First-principles data

r2SCAN+D4 predicts that orthorhombic CH3Cl in #36 has a mass density of 1.45 g/cm³ and an energy relative to competing phases of 68 meV per atom. r2SCAN meta-GGA predicts that rhombohedral thallium(I) hexafluoroarsenate in #148 has a mass density of 5.39 g/cm³, an energy relative to competing phases of -176 meV per atom and a cohesive energy of 3.61 eV per atom. r2SCAN meta-GGA gives Heusler CuAuZn2 in Fm-3m a mass density of 11.49 g/cm³, an energy relative to competing phases of 14 meV per atom, a cohesive energy of 2.72 eV per atom and a total DOS at the Fermi energy of 0.23 per eV per atom. r2SCAN meta-GGA gives tetragonal PaGeS in #129 a mass density of 9.12 g/cm³, an energy relative to competing phases of 17 meV per atom, a cohesive energy of 5.70 eV per atom and a total DOS at the Fermi energy of 1.13 per eV per atom. r2SCAN+rVV10 predicts that hexagonal barium platinum antimonide (Ba3Pt4Sb2) in #189 has a mass density of 9.50 g/cm³, an energy relative to competing phases of 99 meV per atom, a cohesive energy of 4.99 eV per atom and a total DOS at the Fermi energy of 0.44 per eV per atom. optB86b-vdW gives orthorhombic MoI2F6 in #65 a mass density of 4.20 g/cm³, an energy relative to competing phases of 22 meV per atom and a total DOS at the Fermi energy of 0.25 per eV per atom. Experimentally, K2LiAlF6 (high-temperature form, P3m1) has a density of 2.998 g/cm³ (single crystal, X-ray density, X-ray diffraction). r2SCAN meta-GGA gives trigonal potassium lithium aluminum fluoride (K2LiAlF6) in #164 a mass density of 2.83 g/cm³, an energy relative to competing phases of 57 meV per atom and a cohesive energy of 4.65 eV per atom. r2SCAN meta-GGA predicts that CuGe2P2 in P1 has a mass density of 4.69 g/cm³, a cohesive energy of 3.75 eV per atom and a total DOS at the Fermi energy of 0.152 per eV per atom. r2SCAN meta-GGA gives tetragonal YbCu2Al2 intermetallic in #139 a mass density of 6.89 g/cm³, an energy relative to competing phases of 35 meV per atom, a cohesive energy of 3.77 eV per atom and a total DOS at the Fermi energy of 0.79 per eV per atom. r2SCAN+D4 gives trigonal ZrSeS in #156 a mass density of 4.55 g/cm³ and an energy relative to competing phases of 0 meV per atom. r2SCAN meta-GGA gives monoclinic potassium mercury tin fluoride (K2Hg3Sn2F12) in #12 a mass density of 5.94 g/cm³, an energy relative to competing phases of -1 meV per atom and a cohesive energy of 3.49 eV per atom. r2SCAN meta-GGA predicts that Ru2VSi in Fm-3m has a mass density of 9.10 g/cm³, an energy relative to competing phases of -76 meV per atom, a cohesive energy of 6.13 eV per atom and a total DOS at the Fermi energy of 0.51 per eV per atom. r2SCAN meta-GGA predicts that orthorhombic KP2N3F2 in #30 has a mass density of 2.85 g/cm³, an energy relative to competing phases of 12 meV per atom and a cohesive energy of 4.47 eV per atom. r2SCAN meta-GGA predicts that Zr2CP in P63/mmc has a mass density of 5.91 g/cm³, an energy relative to competing phases of 37 meV per atom and a total DOS at the Fermi energy of 0.42 per eV per atom. r2SCAN meta-GGA predicts that CaRh2O4 in P2/m has a mass density of 6.02 g/cm³, an energy relative to competing phases of 83 meV per atom and a cohesive energy of 5.05 eV per atom. In experiments on HgCl2 (Pnma), the density is 5.53 g/cm³ (X-ray). r2SCAN+D4 predicts that orthorhombic mercury dichloride in #62 has a mass density of 5.53 g/cm³ and an energy relative to competing phases of -97 meV per atom.